Calculated properties

α-cristobalite SiO₂(101) at a coverage of 4.9 Cl nm⁻², tricarbonyl(trimethylenemethane)ruthenium adsorbed, supercell area of 1.63 nm² | transition-state theory on ωB97M-V//r2SCAN+rVV10 (remark: not checked against measurements) | log10 of the rate constant of molecular desorption in s⁻¹ (150 °C): 12.1